First-principles data

When La3O (P6322, hexagonal) (using the Y3O cell parameters) is calculated with DFT-PBEsol, the average nearest-neighbor distance ⟨dNN⟩ is 2.448 angstrom and the ⟨d⟩ from the La site to its 2 NNs is 2.448 angstrom. When Zr3PtS6Se2 (P3m1) is calculated with vdW-DF-C09, the hole effective mass (harmonic mean over directions) is 1.748 m_0. We ran TPSS on AgSn (Pm-3m, cubic) and found that its DOS near EF (about ±0.2 eV) is 0.354 states/eV per atom and its mean carrier speed at the Fermi energy is 12.14 10⁵ m/s. In the lab, unstrained YN (Fm-3m) shows a band gap of 1.5 eV. We ran BEEF-vdW on rocksalt YN (Fm-3m, cubic) (biaxial ε∥ = -0.5%, (111) plane) and found that its calculated bandgap energy is 0.28 eV. When VHf2Pt2S10 (P-3m1, trigonal) is calculated with DFT (LDA), the magnetization M is 0.07 μ_B/atom. When MgPbSSe (P-6m2) (+1.6% biaxial strain in the (0001) plane) is calculated with GW (G0W0 from PBE), the calculated smallest valence-to-conduction band gap at the same k-point is 1.219 eV. When LaAg2Ga2 (I4/mmm) is calculated with DFT-PBEsol, the a-axis lattice constant is 4.443 angstrom, the cell length c is 10.33 angstrom, the calculated density is 8.046 g/cc and the average nearest-neighbor distance ⟨dNN⟩ is 2.690 angstrom. When KLaRu2O6 (P4/mmm) is calculated with SevenNet-l3i5 (machine-learned potential), the frequency of the lowest Γ-point optical mode (negative values denote imaginary frequencies) is 41.07 cm⁻¹. When LuCu7O12 (Im-3, cubic) is calculated with DFT-PBEsol, the formation enthalpy is -0.91 eV per atom. We ran r2SCANh on Ag3P11 (Cm, monoclinic) and found that its strong-absorption edge at α = 10 × 10⁴ cm⁻¹ is 2.409 eV, its reflectivity R(λ = 589 nm) is 34.08 %, its n(589 nm) is 3.801, its optical extinction coefficient at a wavelength of 589 nm is 0.122, its n(193 nm) is 1.940 and its optical extinction coefficient at a wavelength of 193 nm is 2.306. When Ba4PdCuZn2 (P-6m2) is calculated with rVV10, the a-axis lattice constant is 4.559 angstrom, the cell length c is 16.57 angstrom, the calculated density is 4.733 g/cc and the average nearest-neighbor distance ⟨dNN⟩ is 3.019 angstrom. When triclinic Mg2V2O7 (uniaxial strain ∥ [010]: -1%) is calculated with DFT-r2SCAN, the hole effective mass (harmonic mean over directions) is 2.551 m_0, the E_strain is 0.433 meV/atom and the uniaxial stress σ (positive in tension) is -1.146 GPa.